Computed values

Formula	Symmetry	Theory	Magnetic moment per atom [μ_B/atom]
tetragonal Co3Pt5	P4/mmm	DFT-PBEsol	0.9